Simulation summary

| crystal | symmetry | case | functional | result |
|---|---|---|---|---|
| LiCuO | I4/mmm | - | r²SCAN+U | net magnetic moment 0.00 μB per atom |
| Ca2RuC18H18Br6 | P-3 | - | HSE06 | calculated band gap with spin-orbit coupling 2.16 eV |
| CaAu2 | Imma | - | PBEsol | bulk modulus 80 GPa |
| FrNb3O8 (100) | P2_1/m | - | r2SCAN | surface energy 0.12 J/m² |
| Lu3VO7 | C2/m | temperature: 300 | r2SCAN | share of the heat-carrying phonons' scattering that is by four-phonon collisions at 300 K by the Boltzmann equation in r2SCAN 11.8 %; free path beyond which half of the heat is carried at 300 K by the Boltzmann equation in r2SCAN 41.0 nm |
| Zn4Ga3B3O13 | P-43n | - | HSE06 | calculated band gap 4.45 eV |
| In3O3N | R-3m | - | r2SCAN | bulk modulus 161 GPa |
| Po5Te4I | R-3m | - | r²SCAN+rVV10 | net magnetic moment 0.00 μB per atom |
| BaSrHgGe | P4/nmm | - | r2SCAN | lattice thermal conductivity along a at 300 K by the Boltzmann equation in r2SCAN 0.68 W/(m K); lattice thermal conductivity along b at 300 K by the Boltzmann equation in r2SCAN 0.68 W/(m K); lattice thermal conductivity along c at 300 K by the Boltzmann equation in r2SCAN 0.55 W/(m K); free path beyond which half of the heat is carried at 300 K by the Boltzmann equation in r2SCAN 4.1 nm; mean lattice thermal conductivity with one isotope of each element at 300 K by the Boltzmann equation in r2SCAN 0.64 W/(m K); share of the heat-carrying phonons' scattering that is by four-phonon collisions at 300 K by the Boltzmann equation in r2SCAN 14.4 % |
| NbO2 | Pnma | - | r2SCAN | largest atomic moment 0.46 μB; magnetisation 0.31 T; size of the spin polarisation at Fermi level 100 %; lead of parallel spins over the best other order 13 meV per magnetic atom |
| CsSbSe4 | P-1 | - | r²SCAN+rVV10 | net magnetic moment 0.00 μB per atom |
| BaSeF | C2/m | - | r2SCAN | formation energy -2.86 eV per atom |